DFT results

| formula | symmetry | theory | result |
|---|---|---|---|
| tavorite lithium nickel fluorosulfate | - | r²SCAN+U | zz component of the Li electric-field-gradient tensor in its principal axis system -0.135 ×10²¹ V/m²; asymmetry parameter of the electric field gradient at Li 0.75; Li quadrupolar coupling magnitude 0.131 MHz; highest-frequency Li NQR line 0.071 MHz; zz component of the S electric-field-gradient tensor in its principal axis system -0.97 ×10²¹ V/m²; asymmetry parameter of the electric field gradient at S 0.40 |
| orthorhombic lanthanum orthotellurate (La2TeO6) | P212121 | DFT-r2SCAN | zz component of the Te electric-field-gradient tensor in its principal axis system -2.36 ×10²¹ V/m²; asymmetry parameter of the electric field gradient at Te 0.90 |
| orthorhombic SrCaHgP2 | Cmc21 | r²SCAN+rVV10 | zz component of the Sr electric-field-gradient tensor in its principal axis system 3.80 ×10²¹ V/m²; asymmetry parameter of the electric field gradient at Sr 0.04; Sr quadrupolar coupling magnitude 28.0 MHz; highest-frequency Sr NQR line 4.67 MHz; zz component of the Ca electric-field-gradient tensor in its principal axis system 1.18 ×10²¹ V/m²; asymmetry parameter of the electric field gradient at Ca 0.28 |
| tetragonal NbFeNi2 | I4/mmm | DFT-r2SCAN | zz component of the Ni electric-field-gradient tensor in its principal axis system -1.07 ×10²¹ V/m²; asymmetry parameter of the electric field gradient at Ni 0.00; Ni quadrupolar coupling magnitude 4.19 MHz; highest-frequency Ni NQR line 2.10 MHz |